DFT results

[HISS] missing oxygen atom in a low-density amorphous InGaZnO₄ network of 5.24 g/cm³, number of atoms: 168, sample index: 1 (remark: a learned potential made the glass; not checked against measurements): thermodynamic (+2/0) level measured downwards from the conduction band minimum, with the site optimized separately for each charge state = 0.55 eV